First-principles data

DFT (PBEsol) predicts that Cd substituting for Au in AuAg2 (space group Immm) (1 in 9) (remark: doubtful) has a substitutional energy of -0.03 eV.
PBEsol+DMFT gives FeNi2 (space group P-62m) a largest lasting magnetic moment of any d shell in the paramagnetic regime of 2.302 Bohr magnetons and a largest instantaneous d-shell magnetic moment of 2.616 Bohr magnetons.
MS2 gives CaAg2GeF8 (space group Cmmm) a calculated max. energy gap near E<sub>F</sub> of 1.756 eV and a calculated highest occupied to lowest unoccupied eigenvalue gap of 1.756 eV.
SCAN+rVV10 predicts that the (110) facet of magnesium boronitride (Mg<sub>3</sub>BN<sub>3</sub>) (space group P4/mmm) (8.7 Å film) has a calculated VBM–CBM gap of 0.93 eV.
DFT (PBEsol) predicts that Na<sub>3</sub>Ba<sub>3</sub>PBi<sub>2</sub> (space group P-62m) has an average volume per atom of 33.3 A^3/atom.
r²SCAN+D3(BJ)-ATM predicts that a neutral Ca interstitial (Ca<sub>i</sub>) in Cs<sub>2</sub>CaH<sub>4</sub> (space group I4/mmm) (35-atom cell, from the pure elements) (remark: doubtful: it includes the strain energy of another functional's geometry) has a ΔE<sub>f</sub> of 2.64 eV.
hybrid DFT (HSE06) gives copper indium disulfide (CuInS<sub>2</sub>) (space group R3m) a calculated highest occupied to lowest unoccupied eigenvalue gap of 0.066 eV.
Hartree-Fock gives a neutral H interstitial in InMnGaF6 (space group P312) (27-atom cell) a calculated highest occupied to lowest unoccupied eigenvalue gap of 5.816 eV.
PET-OMat-S (machine-learned potential) predicts that TaFeIr<sub>6</sub> (space group Pmma) (remark: not the ground state) has an incompressibility of 287 GPa.
MACE-MPA-0 (machine-learned potential) predicts that a neutral missing Zn atom (v<sub>Zn</sub>) in Fe<sub>2</sub>ZnGa (space group P4/mmm) (32-atom cell, from the pure elements) has a ΔE<sub>f</sub> of 1.17 eV.
hybrid DFT (HSE06) predicts that a neutral Li interstitial (Li<sub>i</sub>) in ordered GeS<sub>0.5</sub>Te<sub>0.5</sub> (space group Cc) (32-atom cell, from the pure elements) (remark: doubtful: it includes the strain energy of another functional's geometry) has a ΔE<sub>f</sub> of -0.01 eV.
DFT (PBEsol) gives Pd<sub>2</sub>NiTe<sub>6</sub> (space group P-31m) an incompressibility of 65 GPa.
DFT (LDA) gives a Ca substitutional on Mg (Ca<sub>Mg</sub>) in MgRhPdZn (space group F-43m) (1 in 8) a density of states N(E) averaged over approximately E<sub>F</sub> ± 0.4 eV of 0.300 states/eV per atom.
TM predicts that MoCr<sub>2</sub> (space group P6<sub>3</sub>/mmc) has a calculated VBM–CBM gap of 0.00 eV.
DFT (PBEsol) gives a (0001) surface slab of Pd<sub>3</sub>Cu (about 9 Å thick, with Mn for the outermost Cu) a WF of 5.06 eV.
DFT (r2SCAN) gives strontium indium oxide (SrIn<sub>2</sub>O<sub>4</sub>) (space group P2<sub>1</sub>/m) a median optical transition energy of 8.784 eV.
r²SCAN+rVV10 predicts that a Nb substitutional on vanadium (Nb<sub>V</sub>) in A15 V<sub>3</sub>Co (1 in 24) has a density of states N(E) averaged over approximately E<sub>F</sub> ± 0.4 eV of 0.934 states/eV per atom.
hybrid DFT (HSE06) predicts that a S substitutional on O (S<sub>O</sub>) (site 2 of 4) in Ti<sub>3</sub>SnO<sub>8</sub> (space group P2) (1 in 16) has a substitutional energy of 4.56 eV.
DFT (r2SCAN) gives Ba<sub>2</sub>PdCuAl<sub>6</sub> (space group R-3m) an a of 6.629 Å and a unit cell dimension c of 17.94 Å.
vdW-DF-C09 gives Ge substituting for Sb (next to 1 Ga and 3 In) in In2Ga6As5Sb3 (space group P3m1) (1 in 9) (remark: doubtful: it includes the strain energy of another functional's geometry) a substitutional energy of -0.04 eV.
r²SCAN+rVV10 gives CoPtNi3Al3 (space group P4mm) a density of states N(E) averaged over approximately E<sub>F</sub> ± 0.2 eV of 0.537 states/eV per atom.
WC predicts that BaAg<sub>2</sub>Sb<sub>2</sub> (space group Cmme) has a density of states N(E) averaged over approximately E<sub>F</sub> ± 0.4 eV of 0.325 states/eV per atom.
hybrid DFT (HSE06) predicts that Y substituting for Ba in LiBa4Sb3O12 (space group Im-3m) (1 in 8) (remark: doubtful: the moment doesn't fit the electron count, so bands are partly filled on this k-mesh) has a calculated max. energy gap near E<sub>F</sub> of 2.949 eV, a calculated highest occupied to lowest unoccupied eigenvalue gap of 0.000 eV, a total spin magnetic moment of the cell of 0.750 Bohr magnetons and a largest local spin magnetic moment μ<sub>spin</sub> of 0.033 Bohr magnetons.
rev-vdW-DF2 gives a neutral Pt-on-Se antisite (site 4 of 6) in Hf4PtSe6Te4 (space group P3m1) (45-atom cell) a density of states N(E) averaged over approximately E<sub>F</sub> ± 0.4 eV of 0.189 states/eV per atom.